Calculated properties

According to hybrid DFT (HSE06), Bi substituting for Ge in Cu2ZnGeS2Te2 [Fmm2] (1 in 4) has a substitution energy of 0.93 eV. At the hybrid DFT (HSE06) level, a N-for-O substitution (2-fold site) in NaInGe₂O₆ pyroxene (1 in 24) shows a substitution energy of 4.79 eV. At the rVV10 level, C substituting for S in cinnabar (HgS) [P3221] (1 in 12) shows a substitution energy of 5.48 eV. According to AM05, a W-for-Nb substitution in L12 NbRu₃ (1 in 8) (remark: doubtful: it includes the strain energy of another functional's geometry) has a substitution energy of 0.35 eV. According to DFT-PBEsol, a Cl-for-O substitution in rhombohedral MgLa₂NbO₆ (magnesium lanthanum niobium oxide) [R3̄] (1 in 18) has a substitution energy of 3.69 eV. According to hybrid DFT (HSE06), Pt substituting for Ni in PdCo2NiGe2 [P3m1] (1 in 6) (remark: doubtful: it includes the strain energy of another functional's geometry) has a substitution energy of -0.34 eV. At the MACE-MPA-0 (machine-learned potential) level, Cd substituting for Hg in AgHg2InTe4 [I-42m] (1 in 8) shows a substitution energy of -0.59 eV. According to DFT-PBEsol, substitutional Mn (12-fold site) in cubic tungsten [Pm3̄n] (1 in 32) has a substitution energy of 0.18 eV.